Within HSEsol, MoSTe (P6₃mc) is found to have a computed lowest direct band-gap energy E_dir of 1.847 eV. cubic Ag2O (Pn-3m) was studied in HSEsol, where its computed lowest direct band-gap energy E_dir equals 1.195 eV. In experiments on it, the band gap is 1.4 eV (direct, approximate). ScCd₂InO₅ (P6₃/mmc) was studied in PBE0, where its computed lowest direct band-gap energy E_dir equals 3.038 eV. Within DFT-LDA, YGa₂BN₄ (P3m1) is found to have a computed lowest direct band-gap energy E_dir of 1.782 eV. gold(I) oxide (Pn3̄m) was studied in r2SCAN meta-GGA, where its computed lowest direct band-gap energy E_dir equals 0.249 eV. Within DFT (PBEsol), Si₅GeN₈ (Cc) is found to have a computed lowest direct band-gap energy E_dir of 4.235 eV. Bi₄NO₄Br (C2/m) was studied in HSE06@PBE, where its computed lowest direct band-gap energy E_dir equals 1.249 eV. B₂NAs (P4̄m2) was studied in HSE03, where its computed lowest direct band-gap energy E_dir equals 0.480 eV. In2GaAlAs4 (Pm) was studied in HSE06 hybrid DFT, where its computed lowest direct band-gap energy E_dir equals 0.661 eV. Within revPBE+D3(BJ), zinc chloride (P4₂/nmc) is found to have a computed lowest direct band-gap energy E_dir of 3.931 eV. Within DFT (PBEsol), Ga3SbAs2 (Imm2) (remark: doubtful: the gap is so narrow that the bands may be crossed or inverted) is found to have a computed lowest direct band-gap energy E_dir of 0.038 eV. Mo₂SSe₃ (P3m1) (+4.5% shear strain between [1-100] and [11-20]) was studied in DFT-LDA, where its computed lowest direct band-gap energy E_dir equals 1.232 eV. Within GW (G0W0 from PBE), tin disulfide (Fd3̄m) is found to have a computed lowest direct band-gap energy E_dir of 1.986 eV. Experiment gives SnS2 (CdI2 type (C6), P-3m1) a smallest direct gap of 2.88 eV (direct transition, optical absorption). Within HSE06 hybrid DFT, Al₄Sb₃As (P4̄3m) is found to have a computed lowest direct band-gap energy E_dir of 1.566 eV. SiGe (R3̄m) (-1% biaxial strain in the (11-20) plane) was studied in DFT (PBEsol), where its computed lowest direct band-gap energy E_dir equals 0.824 eV. PbSbS₂Br (C2/m) (+2% uniaxial strain along [100], other dimensions held) was studied in HSE06@PBE, where its computed lowest direct band-gap energy E_dir equals 2.052 eV.